First-principles data

DFT (r2SCAN) run on ferroelectric LiNbO3 (R3c), Co on Nb's site (remark: this charge state isn't settled) finished: Bader charge of the Co atom in charge state +5 = 1.70 e, Bader charge of the Co atom in charge state +3 = 1.68 e, Bader charge of the Co atom in charge state +1 = 1.83 e, Bader charge of the Co atom in charge state 0 = 1.79 e, Bader charge of the Co atom in charge state -1 = 1.73 e, Bader charge of the Co atom in charge state -2 = 1.57 e